Computed values

When the etch step (*Ge)3GeH + H(g) → (*Ge)2GeH2 + *Ge• (H• breaking the Ge-Ge back bond) on Ge(111), with one H on each top Ge atom (1.25 nm² cell) is calculated with HSE06-D3(BJ)//r2SCAN+rVV10 (remark: not checked against measurements), the energy of reaction (infinitely separated reactants to product) is -0.74 eV.